Computed values

compound, space group, method, result
ordered NiGe0.75Si0.25, #11, DFT-r2SCAN, net magnetic moment μ 0.0 Bohr magnetons per atom
Cr2Ta2O11, #166, "Meep, on r²SCAN+U with the gap of HSE06", 193 nm extinction ratio as a wire-grid polarizer 25.7 dB; wire-grid transmission for the passed polarisation at 193 nm 28 %